We ran DFT (r2SCAN) on Ta solute at the Σ5(310)[001] STGB in fcc Ir (A = 0.94 nm² per solute) (remark: this method missed its lab check) and found that its segregation energy at the preferred site with respect to the substitutional position in bulk Ir (negative = exothermic) is -0.35 eV.
When Zr at the Ir(111)/3C-SiC(111) coincidence interface with Si-terminated SiC (solute occupying the most compressed Ir site, one per 0.77 nm², surface cells matched 4:3, rotated by 30°, SiC strained 1.9% and 1.9%) is calculated with DFT (r2SCAN) (remark: not checked against measurements; an idealized interface, with no sites tried inside the SiC), the solute binding energy relative to a substitutional site in bulk Ir, negative if bound is -0.14 eV.
When Ru at the Ir(111)/TiN(001) coincidence interface (solute occupying the most compressed Ir site, one per 1.02 nm², surface cells matched 16:11, rotated by 4.3°, TiN strained 3.6% and 0.3%) is calculated with DFT (r2SCAN) (remark: not checked against measurements; an idealized interface, with no sites tried inside the TiN), the solute binding energy relative to a substitutional site in bulk Ir, negative if bound is 0.01 eV.
We ran DFT (r2SCAN) on S at the coincidence interface of Ir(111) with N-terminated WC-type TaN(0001) (one solute atom per 1.02 nm², matched at 16:13 surface cells, rotated by 13.9°, TaN strained by 2.7% and 2.7%) (remark: not checked against measurements; an idealized interface, with no sites tried inside the TaN) and found that its segregation energy at the preferred site with respect to the substitutional position in bulk Ir (negative = exothermic) is -2.50 eV.
When Al at the coincidence interface of Ir(111) with Al-terminated α-Al2O3(0001) (area per solute 0.77 nm², supercell with 3:1 surface cells, rotation angle 30°, in-plane strains in Al$_{2}$O$_{3}$ of -1.1% and -1.1%) is calculated with DFT-PBEsol (remark: not checked against measurements; an idealized interface, with no sites tried inside the Al2O3; the cell's two interfaces act on each other across the thin layer), the segregation energy at the preferred site with respect to the substitutional position in bulk Ir (negative = exothermic) is -0.84 eV.
When the Mn atom at the coherent Ir/Ru interface with Ir(111) ∥ Ru(0001) (one solute atom per 0.77 nm², with Ru strained 0.5% and 0.5% to fit a 1:1 surface-cell match at 0° rotation) is calculated with DFT (r2SCAN) (remark: not checked against measurements; an idealized interface, with no sites tried inside the Ru), the segregation energy at the preferred site with respect to the substitutional position in bulk Ir (negative = exothermic) is 0.03 eV.